First-principles data

- Co3CuAl2 (P3m1), at 6 GPa: LDA DOS within ~0.2 eV of EF 0.958 states/eV per atom, electron spin polarization in an energy window around EF -17.98 %, maximum spin magnetic moment on a single atom 0.973 μB
- Ta2MoTe3S3 (Cm): optPBE-vdW DOS within ~0.2 eV of EF 0.312 states/eV per atom
- AlMn (Pm-3m, cubic), +1% equibiaxial strain in (110): LDA DOS within ~0.2 eV of EF 1.213 states/eV per atom, average electron speed at the Fermi level 2.291 10⁵ m/s, electron spin polarization in an energy window around EF -74.13 %, maximum spin magnetic moment on a single atom 1.898 μB; vs experiment: unstrained AlMn (τ, P4/mmm): ordered moment 1.94 μB (for Mn)
- Cr4V5 (I4/mmm, tetragonal): r2SCAN DOS within ~0.2 eV of EF 0.956 states/eV per atom
- TmAgS2 (R-3m, rhombohedral), in the KTmS2 lattice: HSE06 (remark: doubtful: the cells may be in different spin or electronic states, so their differences needn't come from the stated change) DOS within ~0.2 eV of EF 1.000 states/eV per atom, electron spin polarization in an energy window around EF -92.89 %, maximum spin magnetic moment on a single atom 1.715 μB
- Fe2TiLaGe2 (P-3m1, trigonal): LAK DOS within ~0.2 eV of EF 0.546 states/eV per atom
- WTa2SiC4 (P3m1, trigonal), +2.25% equibiaxial strain in (0001): HSE06 DOS within ~0.2 eV of EF 0.402 states/eV per atom
- Mo2P3 (C2/m, monoclinic): r2SCAN DOS within ~0.2 eV of EF 0.325 states/eV per atom
- TiCu2Tl2Se4 (C2/m, monoclinic): r2SCAN DOS within ~0.2 eV of EF 0.146 states/eV per atom
- Sc3CoGa3Ge2 (P-62m): PBEsol DOS within ~0.2 eV of EF 0.304 states/eV per atom
- PuPt (R-3m): PBEsol+SOC (remark: not the ground state) DOS within ~0.2 eV of EF 2.239 states/eV per atom, maximum spin magnetic moment on a single atom 3.253 μB, highest atom-resolved orbital moment mL in absolute value 1.054 μB, structural energy difference relative to the Cmcm form 352.8 meV atom⁻¹
- Pt6Zr2B (Fm-3m, cubic): TPSS DOS within ~0.2 eV of EF 1.126 states/eV per atom